First-principles data

Calculations on NaLaTi₂O₆ [P4/mmm, #123] (biaxially strained by +2% in the (110) plane) with r2SCAN yield a length of lattice vector a of 3.878 Å, a length of lattice vector c of 7.983 Å, a density ρ of 4.895 g/cm3, an average nearest-neighbor distance ⟨d_NN⟩ of 2.100 Å, a smallest first-neighbour distance of sodium of 2.694 Å and a first-shell Na bond distance (max.) of 2.879 Å.
Calculations on In₄NPAs₂ [Cm, #8] (Cm ordering, 46% unlike pairs) with AM05 yield a density of states within about 0.4 eV of the Fermi energy of 0.095 states/eV per atom.
Calculations on Ta₃NbCN₃ [Cm, #8] (at p = 12 GPa) with r2SCAN yield a cell volume per atom of 12.7 Å³/atom.
With PBE, we obtain for HfGeSi₂O₈ [R3m, #160] a cell volume per atom of 21.2 Å³/atom.